Computed values

PBEsol on HSE06 geometries gives vanadium (V, which isn't a vacancy) on Al's site in wurtzite AlN (P63mc) (charge -1, spin 3/2, about C1 symmetry, nucleus: Al with 4 N at 1.85 to 1.91 Å, 3.03 Å from the atom with the most spin, mean of 2 alike) a quadrupole coupling eQVzz/h of ²⁷Al of -1.72 MHz and a net spin on the atom (in its Voronoi cell) of 0.008 electrons. r2SCAN on HSE06 geometries predicts that a vanadium-for-Al substitution in alpha-Al$_{2}$O$_{3}$ (charge -1, spin 3/2, about C3 symmetry, nucleus: Al with 6 O at 1.84 to 2.01 Å, 2.78 Å from the atom with the most spin, mean of 3 alike) has a quadrupole coupling eQVzz/h of ²⁷Al of 1.61 MHz and a net spin on the atom (in its Voronoi cell) of 0.005 electrons.